1. slab model of the orthorhombic Pca21 ZrO2 (010) surface (free-standing, 6 cation layers), Ps ∥ c, clean 2×1 surface supercell, 2 Gd_Zr and 1 V_O per 54 Å² cell, placed in the central layers: r²SCAN+rVV10 (remark: not checked against measurements; the doped film is only metastable) mean CN_eff(Gd) 7.15, average length of the bonds formed by gadolinium 2.326 angstrom, mean Gd Bader charge 2.12 e, shortest interatomic distance d(Gd–Gd) 4.85 angstrom, shortest Gd–V_O distance 1.78 angstrom, average change in bond vectors far from the dopants 0.11 angstrom